Calculated properties

A Zn atom (bonded to 4 O at 1.94 to 2.04 Å) in a-InZnO (In:Zn = 1:5) (defect-free, quenched sample 6) was studied in LAK on r2SCAN geometries (remark: such values missed their lab check; a learned potential made the glass), where its ⁶⁷Zn quadrupolar coupling constant C_Q equals 12.5 MHz.
Within HSE06 on r2SCAN geometries, an O atom (bonded to 1 In and 3 Zn; 2.75 Å from the defect) at an O vacancy holding one H (charge -1; as H on metal; the missing O was bonded to 3 In and 1 Zn; nearest metals In at 2.0 Å, In at 2.1 Å, Zn at 2.4 Å, Zn at 3.2 Å and Zn at 3.2 Å) in amorphous multicomponent oxide with In, Ga and Zn cations in a mole ratio of 2:1:3 (remark: such values missed their lab check; a learned potential made the glass; it may ionize in a larger cell; metals trap two of the electrons, and in HSE06 such forms are almost never as stable as charge +1; includes a lasting rearrangement of the glass) is found to have a C_Q(¹⁷O) of -1.60 MHz.
Ag incorporated on the Be sublattice in wurtzite BeO in No. 186 was studied in DD-RSH-CAM (remark: a further charge may be stable; this method missed its lab check), where its minimum stable charge q_min equals -3 e.
The etch step (*Ge)2(*GeF)GeF + Br2(g) → (*Ge)2GeBrF + *GeBrF (Br2 breaking the Ge-Ge dimer bond) on dimerized Ge(100)-(2×1) with one terminal Ge-F bond per dimer atom (1.28 nm² cell) was studied in r2SCAN+rVV10 (remark: its k-points omit Γ, so the gap may be too wide), where its vacuum-aligned HOMO level of the starting slab equals -7.30 eV and its lowest unoccupied level of the slab relative to the vacuum level before reaction equals -5.94 eV.
An O atom (in C9H24N3O3Zr; bonded to O and C; accepting 2 H bonds from O) of the adsorbed product of the step O-Zr(NEtMe)3* + O3 → O-Zr(NEtMe)2(NMeCHMe-OOOH)* (earlier: Zr(NEtMe)4 binds at O-H and loses NEtMe as HNEtMe) on (101) face of alpha-cristobalite SiO₂ carrying 4.9 hydroxyls per square nanometre as single silanols (coverage 0.61 per nm²) was studied in r2SCAN+rVV10 (remark: the product may have lower forms), where its bonded O–O distance equals 1.43 Å, its r(O-C) equals 1.59 Å, its smallest hydrogen–acceptor separation in hydrogen bonds donated to this atom by oxygen equals 1.72 Å and its height relative to the topmost heavy atom of the surface before adsorption equals 1.5 Å.
gaseous InMe(AsH3) (name: (arsine)(methyl)indium) was studied in binary-encounter-Bethe (BEB) theory on G0W0 levels//ωB97X-D3(BJ) (remark: not checked against measurements), where its electron collisional ionisation rate coefficient in a Maxwellian plasma with kT_e = 2 eV equals 1.2e-15 m³/s, its electron collisional ionisation rate coefficient in a Maxwellian plasma with kT_e = 3 eV equals 6.2e-15 m³/s, its electron collisional ionisation rate coefficient in a Maxwellian plasma with kT_e = 5 eV equals 2.9e-14 m³/s and its electron collisional ionisation rate coefficient in a Maxwellian plasma with kT_e = 10 eV equals 1.2e-13 m³/s.
O₂(ads) → 2 O(ads) on Rh(111) with 9.9 preadsorbed O atoms per nm² (1.01 nm² cell) was studied in RPBE//rev-vdW-DF2 (remark: not checked against measurements; the layer rearranges into a higher form than its reference, and a lower one may exist; the search may have missed a lower arrangement of the layer), where its ΔE_rxn (species adsorbed separately) equals -1.15 eV.
The etch step CCl4(g) → CCl3 (on 1 Ag) + Cl (on 3 Ag) (CCl4 breaking its C-Cl bond) on (111)-oriented silver with a clean surface (1.15 nm² cell) was studied in RPBE//r2SCAN+rVV10 (remark: not checked against measurements), where its E_a from the adsorbed state equals 0.32 eV, its TS energy relative to separated reactants equals 0.73 eV, its reverse barrier equals 0.80 eV and its overall activation energy, taken as the largest climb from any state to a later one equals 0.73 eV.
Within HSE06 hybrid DFT, a nearest-neighbor S_N–V_Ga pair in wurtzite gallium nitride (in its lowest form at each charge) (remark: the spin is unsure; its two charges lie on unlike sites or axes; not checked against measurements) is found to have a charge-state transition level (1+/0) referenced to the VBM of 1.15 eV, a pressure coefficient of ε(+1/0) − E_V of -7 meV/GPa and a pressure derivative of the (+1/0) level depth below the conduction-band minimum of 45 meV/GPa.
Substitutional F on the C site at the Si core of the vacancy Frank partial in SiC (silicon carbide) in P6₃mc (4H polytype, Burgers vector 1/4[0001], line along ⟨11-20⟩, fault plane (0001), lowest core structure found, one defect per 12.3 Å of line) was studied in HSE06 on r2SCAN geometries (remark: not checked against measurements), where its equilibrium charge state q at the dislocation core for E_F = E_VBM + E_g/2 equals 0.00 e, its ground-state charge of the defect in bulk material away from the dislocation, E_F at the middle of the band gap equals 1 e, its core-site defect level (+1/0) above bulk E_v equals 1.55 eV, its core-site defect level (0/-1) above bulk E_v equals 2.11 eV, its +3/+1 charge-state transition energy in the bulk crystal, away from the dislocation, referenced to the bulk valence band edge equals 1.12 eV and its +1/0 charge-state transition energy in the bulk crystal, away from the dislocation, referenced to the bulk valence band edge equals 2.88 eV.
A Ti_Mg center in rock-salt magnesium oxide (charge +2) was studied in HSE06 (partly with r2SCAN force constants) + T-matrix (remark: not checked against measurements; the defect's scattering is probably a little low; a charged defect's resonance can depend on the cell's size), where its lowest resonance frequency in phonon scattering from the phase shifts, including broad resonances equals 11 THz.
Ir(acac)(CO)₂* → Ir(CO)₂* + acac* on Ir(111) with 5.6 CO nm⁻² preadsorbed (1.61 nm² cell, acac: acetylacetonate) was studied in optB88-vdW//rev-vdW-DF2 (remark: the same calculation in rev-vdW-DF2 missed its lab check on clean surfaces' barriers; DFT didn't follow the whole path; it binds differently on the clean surface), where its ΔE_a,app (covered − clean), with gas-phase reference states equals 0.67 eV.